Calculated properties

formula  symmetry  method  result
cubic Laves phase UOs<sub>2</sub>  -  GGA-PBE  largest atomic magnetic moment 1.46 μB; net magnetization 0.35 T; spin polarization ratio at the Fermi energy (absolute value) 20 %; energy gain of the FM state over the most stable alternative spin configuration 33 meV per magnetic atom
ZnFeOF<sub>3</sub>  Cc, monoclinic  r2SCAN+U  largest atomic magnetic moment 3.88 μB; net magnetization 0.00 T; energy gain of the FM state over the most stable alternative spin configuration -161 meV per magnetic atom
Mn<sub>3</sub>Co<sub>6</sub>Sn<sub>2</sub>As  Immm, orthorhombic  r2SCAN meta-GGA  largest atomic magnetic moment 3.42 μB; net magnetization 1.23 T; spin polarization ratio at the Fermi energy (absolute value) 73 %; energy gain of the FM state over the most stable alternative spin configuration 114 meV per magnetic atom
UCoNi  Imma  r2SCAN meta-GGA  largest atomic magnetic moment 1.10 μB; spin polarization ratio at the Fermi energy (absolute value) 33 %
LiVCl<sub>3</sub>  Cmcm, orthorhombic  GGA-PBE  largest atomic magnetic moment 2.21 μB; net magnetization 0.00 T; energy gain of the FM state over the most stable alternative spin configuration -222.1 meV per magnetic atom
Sc<sub>2</sub>Fe<sub>3</sub>Ge  P6<sub>3</sub>/mmc, hexagonal  r2SCAN meta-GGA  largest atomic magnetic moment 2.47 μB; net magnetization 0.00 T; spin polarization ratio at the Fermi energy (absolute value) 0.0 %; energy gain of the FM state over the most stable alternative spin configuration -43 meV per magnetic atom
Mn<sub>3</sub>RhN  P-4m2, tetragonal  GGA-PBE  largest atomic magnetic moment 2.50 μB; net magnetization 0.00 T; spin polarization ratio at the Fermi energy (absolute value) 0.0 %; energy gain of the FM state over the most stable alternative spin configuration -273 meV per magnetic atom
Ba<sub>3</sub>FeO<sub>5</sub>  Pnma, orthorhombic  r2SCAN+U  largest atomic magnetic moment 3.06 μB; net magnetization 0.00 T; energy gain of the FM state over the most stable alternative spin configuration -2 meV per magnetic atom